Crystal & Symmetry & System & Functional & Lowest zone-center optical phonon frequency (negative if imaginary) [cm-1] \\
\hline
monoclinic ordered Sb2S0.5Se1.5Te & Cm, no. 8 & - & SevenNet-0+D3(BJ) (machine-learned potential) & 31.88 \\
trigonal SnGe2SeTe2 & P3m1, no. 156 & - & PET-OMAD-S (machine-learned potential) & 60.18 \\
orthorhombic CuSn4 & Ccce, no. 68 & - & MACE-MPA-0 (machine-learned potential) & 23.94 \\
CuAl5 & P2/m & - & PET-MAD-S 1.6 (machine-learned potential) & 88.38 \\
ReSTe & P63mc & - & PBE+D3(BJ) & 23.96 \\
trigonal SrZn2AsSb & P3m1, no. 156 & - & MACE-MPA-0 (machine-learned potential) & 52.93 \\
rhombohedral ordered AlP0.5As0.5 & R3m, no. 160 & - & MACE-MPA-0 (machine-learned potential) & 95.79 \\
trigonal Al4N3P & P3m1, no. 156 & - & r2SCAN & 111.5 \\
rhombohedral NiSnSb2 & R3m, no. 160 & - & PBE & 31.24 \\
tetragonal Nb2Cr2CN & P4mm, no. 99 & - & PBEsol & 151.5 \\
rhombohedral ordered In0.8Ga0.2As & R3m, no. 160 & - & PBEsol & 31.82 \\
Li6AgZn & R-3m & - & PBEsol & 69.00 \\
rhombohedral iron palladium (FePd) & R-3m, no. 166 & - & EAM (force field) & 106.4 \\
monoclinic BiSbBr6 & C2, no. 5 & - & vdW-DF-cx & 35.32 \\
hexagonal MgScPtSi & P6_3mc, no. 186 & - & PBEsol & 39.55 \\
tetragonal La2AuZn & P4/mmm, no. 123 & - & PBE & 58.42 \\
orthorhombic MnFe2Co & Cmmm, no. 65 & - & MEAM (force field) & 70.57 \\
MnFeNi2 & P4mm & - & MEAM (force field) & 118.2 \\
rhombohedral carbon (C) & R-3m, no. 166 & 2D sheet, 1 ML & LDA & 887.8 \\
orthorhombic AlB2P2As & Imm2, no. 44 & - & PET-OMat-S+D3(BJ) (machine-learned potential) & 130.6 \\
orthorhombic CoNi2Cu3 & Pmmm, no. 47 & - & EAM (force field) & 85.41 \\
Na3LiS4 & P-6m2 & - & PBEsol & -48.15 \\
Cd4SSeTe2 & Cm & - & Stillinger-Weber (force field) & 63.32 \\
AgAl6 & R-3 & - & EAM (force field) & 112.4 \\